Compound	Case	Method	Remark	Net Cu growth per cycle (200 °C) [atoms/nm²]
thermal ALD of copper on a Cu(111) surface from Cu(hfac)2 (hfac = hexafluoroacetylacetonate) followed by N₂H₄	doses: 10 Pa for 2 s then 100 Pa for 10 s, with 5 s purges, hfac: hexafluoroacetylacetonate	a mean-field microkinetic model on rev-vdW-DF2 (worse than guessing on published processes)	this model missed its lab check; the precursor already loosens a ligand as it lands; the model has no sink for the precursor's carbon, so any that stays limits growth; self-limited growth, with solid C favoured; not yet steady	0.30